wurtzite GaN (P63mc), Re on Ga's site, charge +1, spin 1/2, about Cs symmetry, nucleus: Ga with 4 N at 1.93 to 1.98 Å, 3.25 Å from the atom with the most spin, mean of 2 alike; DD-PBE0 on HSE06 geometries (remark: the isotropic part lacks core polarization); A_iso(⁶⁹Ga): -9.83 MHz; ⁶⁹Ga anisotropic hyperfine parameter b (A∥ = a + 2b): -0.49 MHz
beta-gallium oxide, Cl–Zn defect pair (Cl_O–Zn_Ga), charge +1, spin 1/2, on the Ga site with 4 O at a mean 1.84 Å and the O site with 3 Ga at a mean 1.91 Å, about C1 symmetry, nucleus: Ga with 4 O at 1.82 to 1.90 Å, 1.9 Å from the atom with the most spin; DD-PBE0 on HSE06 geometries (remark: the isotropic part lacks core polarization); A_iso(⁶⁹Ga): -56.9 MHz; ⁶⁹Ga anisotropic hyperfine parameter b (A∥ = a + 2b): -0.87 MHz
cubic gallium arsenide, Sn–vacancy defect pair (Sn_Ga–V_As), charge +1, spin 1/2, about Cs symmetry, nucleus: Ga with 4 As at 2.45 to 2.46 Å, 4.13 Å from the atom with the most spin, mean of 2 alike; PBEsol on HSE06 geometries (remark: this charge is never the stable one; the isotropic part lacks core polarization); A_iso(⁶⁹Ga): 126 MHz; ⁶⁹Ga anisotropic hyperfine parameter b (A∥ = a + 2b): 5.19 MHz
cubic gallium phosphide, Ga-site Cr (Cr_Ga), charge -2, spin 5/2, about Td symmetry, nucleus: Ga with 4 P at 2.35 to 2.36 Å, 7.72 Å from the atom with the most spin, mean of 12 alike; DFT-HSE06 (remark: the isotropic part lacks core polarization); A_iso(⁶⁹Ga): 2.77 MHz; ⁶⁹Ga anisotropic hyperfine parameter b (A∥ = a + 2b): 0.10 MHz